First-principles data

compound  space group  system  functional  remark  result
amorphous multicomponent oxide with In, Ga and Zn cations in a mole ratio of 5:1:6  -  O atom (bonded to 4 In at 2.13 to 2.56 Å), quenched sample no. 1, free of defects  HSE06 on r2SCAN geometries  such values missed their lab check; a learned potential made the glass  ¹⁷O quadrupole coupling constant (C_Q) 4.47 MHz
the gas-phase reaction Al(SiCl3)Cl2 → AlCl2 + SiCl3  -  -  ωB97M-V//PBE0-D3(BJ)  not checked against measurements  bond dissociation energy at 298 K (as an enthalpy) 295.8 kJ/mol; ΔG_r at 298 K and 1 bar 248 kJ/mol; ΔG_r at 500 K and 1 bar 213 kJ/mol; ΔG_r at 700 K and 1 bar 178 kJ/mol
amorphous InGaZnO4 of low density (4.75 g/cm³)  -  Ga atom (neighbours O at 1.83, 1.86, 1.86 and 1.86 Å; nearest metal In at 2.99 Å; 4.88 Å from the defect) at an O vacancy (charge +1; the missing O was bonded to 2 In and 1 Ga; nearest metals In at 1.8 Å, Ga at 2.0 Å, Zn at 3.0 Å, In at 3.1 Å and Ga at 3.4 Å)  r²SCAN  not checked against measurements; a learned potential made the glass; this method's Ga and In couplings were 30 to 70% too small in two measured radicals; the isotropic part lacks core polarization; this form is never the stable one in HSE06  isotropic hyperfine parameter for ⁶⁹Ga 24.1 MHz; gallium-69 principal hyperfine value of least magnitude 22.0 MHz; ⁶⁹Ga hyperfine principal value (intermediate in magnitude) 22.4 MHz; largest-magnitude principal value of the ⁶⁹Ga hyperfine tensor 27.8 MHz
RuCpEt(CO)2 adsorbed on TiN(111), with a full layer of NH in the places of the next N  -  coverage 1.08 per nm², intact  rev-vdW-DF2  not checked against measurements; an idealized termination  adsorption energy (negative if bound) -0.62 eV
iridium  Fm-3m  tensile loading in the [211] direction, uniaxial stress state  PBEsol  past the first instability in r2SCAN  true axial stress σ_t under 7.5% tensile strain 34.2 GPa; true axial stress σ_t under 10% tensile strain 40.2 GPa; true axial stress σ_t under 12.5% tensile strain 42.8 GPa; true axial stress σ_t under 15% tensile strain 42.2 GPa; true axial stress σ_t under 17.5% tensile strain 40.0 GPa
4H-carborundum  -  vacancy on the C sublattice (V_C), 4H polytype, charge -1, spin 1/2, on the quasi-cubic site of C, about Cs symmetry, nucleus: C with 4 Si at 1.88 to 1.89 Å, 4.79 Å from the atom with the most spin, mean of 2 alike  HSE06  -  principal ¹³C hyperfine coupling constant of smallest magnitude 5.74 MHz; ¹³C hyperfine principal value A_2 (intermediate in magnitude) 5.92 MHz; largest-magnitude principal value of the ¹³C hyperfine tensor 9.33 MHz; core-polarization contribution to the ¹³C isotropic hyperfine coupling constant -1.13 MHz
gallium(III) antimonide  -  Si at an interstitial site (Si_i)  r2SCAN+rVV10 with HSE06 band edges  an unsure finite-size correction; a lower state may be missing; a charge may not be stable; such peaks were too low in GaN  photoluminescence peak energy for radiative recombination of a valence-band hole with the defect in charge state +1 0.29 eV
bare amorphous HfO2  -  etch step Cl2(g) → Cl (on 1 Hf and 1 O) + Cl (on 1 Hf) (Cl2 breaking its Cl-Cl bond), 1.19 nm² cell  ωB97M-V//r2SCAN+rVV10  not checked against measurements; one patch of a glass that a learned potential made  forward activation barrier starting from the adsorbed reactant -0.01 eV; transition state energy with respect to the separated reactants -0.64 eV; activation barrier in the reverse direction 0.91 eV
the aqueous cleavage of the Si-Br bond of SiH2(SiH3)-Br (a cluster model of silicon after a halogen's etch) by HF2⁻  -  3 further explicit waters, etchant at 1 mol/L, associative path  LC-ωPBE-D3(BJ)/SMD//B3LYP-D4  this method missed its lab check; the change with temperature is unreliable; rough, as its top isn't a saddle  log10 of the pseudo-first-order Eyring rate constant per bond in s⁻¹ at 80 °C and 1 mol/L etchant 6.7
N(CH3)3 overlayer on the Al-terminated (110) face of γ-TiAl  -  1.37 nm² of surface per periodic cell  optB88-vdW//rev-vdW-DF2  not checked against measurements  adsorption energy per adsorbate averaged over the adlayer, 0.7 per square nanometre, negative if bound -1.12 eV; adsorption energy per adsorbate averaged over the adlayer, 1.5 per square nanometre, negative if bound -1.08 eV; adsorption energy per adsorbate averaged over the adlayer, 2.2 per square nanometre, negative if bound -0.99 eV; adsorption energy per adsorbate averaged over the adlayer, 2.9 per square nanometre, negative if bound -0.88 eV
the gas-phase dissociation TaI5⁺ (rearranged) → TaI4⁺ + I  -  -  ωB97M-V//ωB97X-D3(BJ)  not checked against measurements  ΔE_diss(0 K) 0.30 eV
(NH2 + H)/Si(100)-(2×1) with one pair on every dimer and all pairs oriented alike along the row  -  band of the Si-N stretch of NH2 bonded to Si (mixed with the motion of the slab's own bonds; one mode per cell) at the reacting site before the step N-H* + SiMe3(NMe2) → N-SiMe3* + HNMe2, cell covering 1.2 square nanometres  PBEsol  -  average bond length for the stretching mode 1.751 angstrom
gas-phase dissociation SnH3(NEt2) → SnH2(NEt2) + H  -  -  B2GP-PLYP-D3(BJ)//ωB97X-D3(BJ)  not checked against measurements  bond dissociation energy at 0 K 2.92 eV
OH-terminated SiO2(101) (α-cristobalite, single silanols, 4.9 OH nm⁻²)  -  etch step (*O)2(*S)SiF + HCl(g) → (*O)2SiClF + *SH (HCl breaking the Si-S back bond; S in place of one of the site's O neighbours), computational cell spanning 1.63 nm² in the surface plane  HSE06-D3(BJ)//r2SCAN+rVV10 with a ωB97M-V cluster correction  not checked against measurements  pre-reaction adsorption energy (negative = favorable) -0.30 eV; ΔE_rxn from isolated reactants to product 0.61 eV
a-Si3N4 slab terminated by NH2 (4.3 nm⁻²) and NH (4.3 nm⁻²)  -  (cyclopentadienyl)tris(dimethylamido)zirconium adsorbed, surface cell area 1.16 nm², p = 10 Pa  transition-state theory on ωB97M-V//r2SCAN+rVV10  not checked against measurements; one patch of a glass that a learned potential made; the slab has a lower form  log10 of the equilibrium site occupancy (fraction of sites) by the intact molecule at 250 °C, neglecting reactions -4.3
the gas-phase ion-pair formation e⁻ + Si(OH)2(OMe)2 → Si(OH)2(OMe)⁺ + OCH3⁻ + e⁻  -  -  CCSD(T)//ωB97X-D3(BJ)  not checked against measurements  reaction threshold energy from thermochemistry at 0 K 10.32 eV
Al(CH3CH(CH2)CH3)3 adsorbed on Al-terminated θ-CuAl2(001) precovered with 2.7 CH3CH(CH2)CH3 per nm²  -  1.83 nm² cell  rev-vdW-DF2  this method missed its lab check on clean surfaces; the layer rearranges into a higher form than its reference, and a lower one may exist; it may split as it lands; the search may have missed a lower arrangement of the layer  adsorption energy E_ads (negative = bound) -1.21 eV
C diffusion from a deeper to a shallower site at Co/Si-terminated CoSi2(110)  -  from the preferred subsurface site in the top 2.15 Å to the preferred adsorption site, at 1.2 C atoms per nm²  rev-vdW-DF2 + harmonic transition-state theory  not checked against measurements; a lower route may have been missed  log10 of the rate coefficient in 1/s at 200 °C 10.4; log10 of the rate coefficient in 1/s at 300 °C 10.8; log10 of the rate coefficient in 1/s at 400 °C 11.2
bare (111) face of copper  -  reaction Zr(NMe2)4 → C8H23N4Zr* + H* (by C-H scission; Zr(NMe2)4 = tetrakis(dimethylamido)zirconium) at a full inhibitor layer of acetic acid (bound by AcOH → C2H3O2* + ½ H2; 6.7 per nm²), cell footprint 1.48 nm²  r2SCAN+rVV10  an unconfirmed saddle; the inhibitors move aside, over an unknown barrier  d_TS(C–H), reacting atoms 1.51 angstrom; d_TS(H–Cu), reacting atoms 1.90 angstrom; d_TS(C–Cu), reacting atoms 3.27 angstrom
an intermediate of the gas-phase ligand exchange NbCl5 + BH3 → NbHCl4 + BH2Cl  -  singlet, with both the old and the new bonds  r2SCAN-D4//ωB97X-D3(BJ)  not checked against measurements  enthalpy relative to the separated reactants at 298 K -78.4 kJ/mol
a-Al2O3 with F coverage of 7.2 nm⁻²  -  F atom (in F3Si; bonded to Si, and to Al of the surface) of reacted SiF4 (split into F3Si (on Al, F and O) and F (on Al)), surface coverage 0.90 nm⁻²  r2SCAN on r2SCAN+rVV10 geometries  one small patch, and a learned potential made the glass; the surface is metastable, as it has a lower form; other products may be lower  atoms-in-molecules (AIM) charge on F in the ground state -0.86 e; Bader charge of F with the core hole (hole charge included) -0.05 e; increase in the adsorbate's Bader electron population with the core hole (an overestimate of the charge transfer) 0.13
Langmuir–Hinshelwood step H2* + Cl* → HCl* + H* on the (111) surface of Rh precovered with 7.0 Cl per nm²  -  1.01 nm² of surface per periodic cell  optB88-vdW//rev-vdW-DF2  the same calculation in rev-vdW-DF2 missed its lab check on clean surfaces' barriers; it binds differently on the clean surface; the clean surface's value is doubtful  coverage-induced shift of the transition-state energy from its clean-surface value, both relative to the gas phase 0.76 eV
dissociation of adsorbed CH3C(C)C(CH2)CH3 into adsorbed CH3C(CH2)C(C)CH2 and H on Ru(10-15)  -  -  optB88-vdW//rev-vdW-DF2  the same calculation in rev-vdW-DF2 missed its lab check  reaction barrier measured from the adsorbed reactant 0.19 eV
the reaction MoF* → Mo* + F* on Mo(321) precovered with 5.4 F per nm²  -  1.11 nm² cell  harmonic transition-state theory on optB88-vdW//rev-vdW-DF2  the same calculation in rev-vdW-DF2 missed its lab check on clean surfaces' barriers; the layer rearranges into a higher form than its reference, and a lower one may exist; may be too fast, as any rise to the separated fragments isn't counted  200 °C forward rate constant, log10(k/s⁻¹) 5.7; 300 °C forward rate constant, log10(k/s⁻¹) 6.9; 400 °C forward rate constant, log10(k/s⁻¹) 7.7